{"formula": "ScRh4Ga3", "sg": "R-3m", "case": "(10-10) facet, slab thickness = 3.7 Å", "xc": "HSEsol", "remark": "doubtful: it includes the strain energy of another functional's geometry", "surface energy per unit area [J/m2]": 2.19}
{"formula": "Ti4IrRh", "sg": "P4/mmm", "case": "(101) facet, slab thickness = 8.7 Å", "xc": "HSEsol+SOC", "remark": "doubtful: it includes the strain energy of another functional's geometry", "surface energy per unit area [J/m2]": 2.81}
{"formula": "V2IrTe6", "sg": "C2/m", "case": "(110) facet, slab thickness = 7.7 Å", "xc": "hybrid DFT (HSE06)", "remark": "doubtful: it includes the strain energy of another functional's geometry", "surface energy per unit area [J/m2]": 0.78}
{"formula": "CdSn3Se4", "sg": "R-3m", "case": "(10-10) facet, slab thickness = 4.8 Å", "xc": "DFT (LDA)", "remark": "doubtful: it includes the strain energy of another functional's geometry", "surface energy per unit area [J/m2]": 0.38}
{"formula": "Co2Pd3Ni", "sg": "P3m1", "case": "(11-20) surface, 3.9 Å film", "xc": "EAM (force field)", "surface energy per unit area [J/m2]": 1.90}
{"formula": "copper germanium selenide (Cu2GeSe3)", "sg": "Cmc21", "case": "(100) facet, slab thickness = 5.8 Å", "xc": "DFT (r2SCAN)", "surface energy per unit area [J/m2]": 0.27}
{"formula": "scheelite-type LiBiF4", "case": "(101) facet, slab thickness = 4.8 Å", "xc": "hybrid DFT (HSE06)", "surface energy per unit area [J/m2]": 0.40}
{"formula": "PtNi2Cu3", "sg": "Cm", "case": "(010) surface, 6.5 Å film", "xc": "MACE-MPA-0 (machine-learned potential)", "surface energy per unit area [J/m2]": 1.81}
{"formula": "Zn6S5Se", "sg": "C2", "case": "(100) facet, slab thickness = 5.7 Å", "xc": "HSE12", "remark": "doubtful: it includes the strain energy of another functional's geometry", "surface energy per unit area [J/m2]": 0.52}
{"formula": "SrTiNiAs2", "sg": "I-4m2", "case": "(100) surface, 3.9 Å film", "xc": "hybrid DFT (HSE06)", "remark": "doubtful: it includes the strain energy of another functional's geometry", "surface energy per unit area [J/m2]": 0.97}
{"formula": "nickel diselenide (NiSe2)", "sg": "I41/amd", "case": "(001) facet, slab thickness = 9.7 Å", "xc": "SOGGA", "remark": "doubtful: it includes the strain energy of another functional's geometry", "surface energy per unit area [J/m2]": 0.49}
{"formula": "Ta4Ru5Zn", "sg": "P4/mmm", "case": "(110) surface, 6.7 Å film", "xc": "r²SCAN+SOC", "remark": "doubtful: it includes the strain energy of another functional's geometry", "surface energy per unit area [J/m2]": 2.35}
{"formula": "KTlSe2", "sg": "I4/mcm", "case": "(101) facet, slab thickness = 13.2 Å", "xc": "SevenNet-0 (machine-learned potential)", "surface energy per unit area [J/m2]": 0.24}
{"formula": "AgCrTe2", "sg": "R-3m", "case": "(10-10) facet, slab thickness = 4.5 Å", "xc": "DFT-PBEsol", "surface energy per unit area [J/m2]": 0.49}
{"formula": "AuAg", "sg": "Imma", "case": "(001) facet, slab thickness = 16.2 Å", "xc": "EAM (force field)", "surface energy per unit area [J/m2]": 1.04}
{"formula": "BaPdO3", "sg": "P63mc", "case": "(10-10) facet, slab thickness = 4.9 Å", "xc": "HISS", "remark": "doubtful: it includes the strain energy of another functional's geometry", "surface energy per unit area [J/m2]": 0.53}
{"formula": "ZrNbNiP", "sg": "P21/m", "case": "(010) facet, slab thickness = 3.6 Å", "xc": "r²SCAN+rVV10", "surface energy per unit area [J/m2]": 2.54}
{"formula": "ordered In0.75Ga0.25As", "sg": "P3m1", "case": "(11-20) facet, slab thickness = 8.4 Å", "xc": "DFT-PBEsol", "surface energy per unit area [J/m2]": 0.46}
{"formula": "HgGeSb2", "sg": "I-42d", "case": "(110) surface, 6.7 Å film", "xc": "DFT-PBEsol", "surface energy per unit area [J/m2]": 0.43}
{"formula": "Ag4Cu5", "sg": "P-1", "case": "(001) facet, slab thickness = 11.6 Å", "xc": "hybrid DFT (HSE06)", "remark": "doubtful: it includes the strain energy of another functional's geometry", "surface energy per unit area [J/m2]": 0.96}
{"formula": "Mg4SnSb", "sg": "P4/mmm", "case": "(101) surface, 7.8 Å film", "xc": "DFT (LDA)", "remark": "doubtful: it includes the strain energy of another functional's geometry", "surface energy per unit area [J/m2]": 0.49}
{"formula": "Pd6AuIn5", "sg": "Immm", "case": "(001) facet, slab thickness = 20.5 Å", "xc": "DFT-PBEsol", "surface energy per unit area [J/m2]": 1.00}
{"formula": "SrRuZnP", "sg": "P4/nmm", "case": "(101) surface, 11.1 Å film", "xc": "DFT (r2SCAN)", "surface energy per unit area [J/m2]": 0.77}
{"formula": "VMo4Ge3", "sg": "I4/mcm", "case": "(101) facet, slab thickness = 6.5 Å", "xc": "PET-MAD-S 1.6 (machine-learned potential)", "surface energy per unit area [J/m2]": 2.07}
{"formula": "RhIn4", "sg": "P4/mmm", "case": "(001) facet, slab thickness = 17.9 Å", "xc": "r²SCAN+rVV10", "remark": "doubtful: it includes the strain energy of another functional's geometry", "surface energy per unit area [J/m2]": 0.76}
{"formula": "Ba2IrO4", "sg": "I4/mmm", "case": "(100) surface, 8.0 Å film", "xc": "DFT (r2SCAN)", "surface energy per unit area [J/m2]": 0.98}
{"formula": "CoNi3", "sg": "P-6m2", "case": "(11-20) facet, slab thickness = 7.4 Å", "xc": "DFT (r2SCAN)", "remark": "doubtful: it includes the strain energy of another functional's geometry", "surface energy per unit area [J/m2]": 2.48}
{"formula": "YNiO3", "sg": "Pnma", "case": "(100) surface, 11.0 Å film", "xc": "hybrid DFT (HSE06)", "remark": "doubtful: it includes the strain energy of another functional's geometry", "surface energy per unit area [J/m2]": 1.14}
{"formula": "LaSc2Ga4", "sg": "Immm", "case": "(001) facet, slab thickness = 8.8 Å", "xc": "r²SCAN+SOC", "remark": "doubtful: it includes the strain energy of another functional's geometry", "surface energy per unit area [J/m2]": 0.98}
{"formula": "K3F2Br", "sg": "Immm", "case": "(100) facet, slab thickness = 4.3 Å", "xc": "r²SCAN+SOC", "remark": "doubtful: it includes the strain energy of another functional's geometry", "surface energy per unit area [J/m2]": 0.28}
{"formula": "YPd2Ga", "sg": "Pnma", "case": "(100) surface, 3.6 Å film", "xc": "SevenNet-l3i5 (machine-learned potential)", "surface energy per unit area [J/m2]": 1.09}
{"formula": "Rh4Co", "sg": "R-3m", "case": "(10-11) facet, slab thickness = 4.6 Å", "xc": "DFT-PBEsol", "surface energy per unit area [J/m2]": 2.70}